Simulation summary

Calculations on an antimony-for-gallium substitution (Sb_Ga) in GaP (net charge +2 e) with HSE06 hybrid DFT yield a d(Sb–P) for the 4 closest P atoms of 2.48 Å and a radial force constant kr between Sb and each of its 4 nearest P neighbours of 7.9 eV/Å².